First-principles data

We ran r²SCAN on Mo3Re2W3Zr4 in C2/m, monoclinic and found that its formation energy is -0.23 eV/atom. When CsInB2N2 in R-3m is calculated with r2SCAN+rVV10, the formation energy is -0.99 eV/atom.